Simulation summary

With PBEsol+DMFT, we obtain for Ag2 Cu1 In1 S4 (C2, No. 5) a calculated band gap of 0.0 eV.
With HSE06, we obtain for tin monosulfide (Cmcm, No. 63) (on the lattice of ZnS) a calculated band gap of 0.0 eV. Measurements on unstrained SnS (phase not stated) find a band gap of 1.1 eV (indirect, bulk).
With rev-vdW-DF2, we obtain for Cu1 P2 Se6 Y1 (P-31c, No. 163) a calculated band gap of 0.8 eV.
With HSE06, we obtain for Mo5 Ta1 W4 (P4/mmm, No. 123) a calculated band gap of 0.0 eV.
With HSE06, we obtain for Ba5 O1 Sb2 Te1 (P4/mmm, No. 123) (on the lattice of Ba5Sb2OSe) a calculated band gap of 1.1 eV.
With PBEsol+DMFT, we obtain for Au1 Ni3 (P63/mmc, No. 194) a calculated band gap of 0.0 eV.
Calculations on MnGa2Al6 (P-62m) (-2% uniaxial strain along [0001]) with LDA yield a calculated band gap of 0.0 eV.
With MS0, we obtain for Ge2 H6 O2 S1 (Cmcm, No. 63) (-1.5% uniaxial strain along [010]) a calculated band gap of 3.6 eV.